First-principles data

Q: What does PBE0-D3(BJ) give for gaseous Zr(NMe2)4(NCMe) (NCMe: acetonitrile)?
A: The closest Zr-N separation between the central atom and its ligands is 2.058 angstrom, the largest Zr-N separation between central Zr and a ligand N is 2.524 angstrom, the central Zr atomic charge from intrinsic atomic orbitals is 1.38 e and the QTAIM charge on the central Zr is 2.43 e.

Q: What does PBE0-D3(BJ) give for gaseous Zr(NMe2)3(StBu)?
A: The closest Zr-N separation between the central atom and its ligands is 2.019 angstrom, the largest Zr-N separation between central Zr and a ligand N is 2.032 angstrom, the Zr-S bond distance, center to ligand is 2.495 angstrom, the central Zr atomic charge from intrinsic atomic orbitals is 1.28 e and the QTAIM charge on the central Zr is 2.31 e.

Task: estimate the PBE0-D3(BJ) result for gaseous Zr(NMe2)3(OAc).
Answer: closest Zr-N separation between the central atom and its ligands 2.025 angstrom, largest Zr-N separation between central Zr and a ligand N 2.045 angstrom, closest Zr-O separation between the central atom and its ligands 2.256 angstrom, largest Zr-O separation between central Zr and a ligand O 2.303 angstrom, central Zr atomic charge from intrinsic atomic orbitals 1.45 e and QTAIM charge on the central Zr 2.45 e

Q: What does PBE0-D3(BJ) give for gaseous Zr(NMe2)4(NHMe2)?
A: The closest Zr-N separation between the central atom and its ligands is 2.063 angstrom, the largest Zr-N separation between central Zr and a ligand N is 2.559 angstrom, the central Zr atomic charge from intrinsic atomic orbitals is 1.39 e and the QTAIM charge on the central Zr is 2.43 e.